| Crystal | Theory | Stark shift of the gap [meV] | Gate voltage [V] | Capacitance-equivalent thickness [nm] |
|---|---|---|---|---|
| CN\|Si4\|H with 10×10¹² electrons per cm² | VASP (PBE, rigid bands) | -18 | -2.56 | 1.84 |